Simulation summary

Formula & Space group & System & Method & Remark & Defect formation energy ΔH$_{D}$,q (q = +2, E$_{F}$ = E$_{V}$) [eV] & Defect formation energy ΔH$_{D}$,q (q = +1, E$_{F}$ = E$_{V}$) [eV] & Defect formation energy ΔH$_{D}$,q (q = 0, E$_{F}$ = E$_{V}$) [eV] & Defect formation energy ΔH$_{D}$,q (q = -1, E$_{F}$ = E$_{V}$) [eV] & Defect formation energy ΔH$_{D}$,q (q = -2, E$_{F}$ = E$_{V}$) [eV] \\
\hline
HfO2 & Pca21 & interstitial As, in the growth that favours it most, with chemical potentials relative to the elements of 0 eV for As & r2SCAN with HSE06 band edges & a lower state may be missing; not checked against measurements & 1.80 & 4.29 & 8.25 & 11.53 & 15.81 \\